DFT results

Calculations on ScTiSnC (P-3m1) with r²SCAN yield a Ti quadrupolar coupling constant CQ (absolute value) of 8.34 MHz, a highest-frequency Ti NQR line of 1.79 MHz, a Sn-site Vzz of -33.1 ×10²¹ V/m² and an EFG asymmetry (Sn) of 0.00.

With r²SCAN, we obtain for Ca6GaN5 (P63/mcm) a Ga quadrupolar coupling constant CQ (absolute value) of 92.5 MHz and a highest-frequency Ga NQR line of 46.2 MHz.

With r2SCAN+rVV10, we obtain for BaHgGeSe4 (Ama2) a Ge quadrupolar coupling constant CQ (absolute value) of 12.8 MHz and a highest-frequency Ge NQR line of 2.08 MHz.

Calculations on MgIrIn2 (Cmcm) with r²SCAN yield an In quadrupolar coupling constant CQ (absolute value) of 178 MHz and a highest-frequency In NQR line of 28.0 MHz.

Calculations on Hf3Mn2Al (P4/mmm) with r²SCAN yield an Al quadrupolar coupling constant CQ (absolute value) of 2.24 MHz and a highest-frequency Al NQR line of 0.673 MHz.

Calculations on CaPd2Ag3 (P6/mmm) with r²SCAN yield a Pd quadrupolar coupling constant CQ (absolute value) of 61.8 MHz, a highest-frequency Pd NQR line of 18.6 MHz, an Ag-site Vzz of 9.75 ×10²¹ V/m² and an EFG asymmetry (Ag) of 0.53.

Calculations on KCuMnS3 (P21/m) with r²SCAN yield a Cu quadrupolar coupling constant CQ (absolute value) of 10.2 MHz, a highest-frequency Cu NQR line of 5.81 MHz, a Mn-site Vzz of -1.10 ×10²¹ V/m², an EFG asymmetry (Mn) of 0.71, a Mn quadrupolar coupling constant CQ (absolute value) of 8.75 MHz and a highest-frequency Mn NQR line of 2.43 MHz.

Calculations on C15H12ClN5O (P21) with r2SCAN+rVV10 yield a Cl quadrupolar coupling constant CQ (absolute value) of 68.7 MHz and a highest-frequency Cl NQR line of 34.5 MHz.